Compound	Space group	Case	Theory	Surface energy [J m-2]
TiTaGe2Si2(1 0 0) surface	C2, monoclinic	6.4 Å slab	r2SCAN	1.81
3R-LaCuO2(11-20) surface	-	5.8 Å slab	PET-OMat-S (machine-learned potential)	0.75